First-principles data

PET-OMAD-S (machine-learned potential) predicts that K2ClBr (R-3m) has a cell volume per atom of 33 Å3/atom.
r2SCAN+SOC gives trigonal RbLiPtF₆ (P312, trigonal) a cell volume per atom of 16 Å3/atom.